First-principles data

1. magnesium molybdate (MgMoO4) in C2/c, freestanding sheet, thickness of 2 layers: rVV10 ionization potential 8.09 eV
2. Ge2STe in P21/m, (110) surface, 13.1 Å film: HSE ionization potential 5.14 eV
3. In7GaSe8, sheet: r²SCAN+D3(BJ) (remark: doubtful) ionization potential 6.22 eV
4. thortveitite-type scandium pyrogermanate, (110) slab, 15.4 Å slab: HSE ionization potential 8.43 eV
5. NaLiZnO2 in C2/m, (100) slab, 21.1 Å slab: HSE ionization potential 5.00 eV
6. SnSeS, freestanding sheet: r²SCAN ionization potential 6.50 eV
7. CsMgI3 in P63/mmc, (10-10) surface, 14.1 Å film: r²SCAN+D4 ionization potential 5.56 eV
8. B5PAs3Sb in R3m, (11-20) slab, 3.4 Å slab: HSE ionization potential 5.91 eV